DFT results

Compound & Space group & Theory & Calculated band gap [eV] \\
\hline
Ca2PF & Pmmn & r2SCANh & 1.98 \\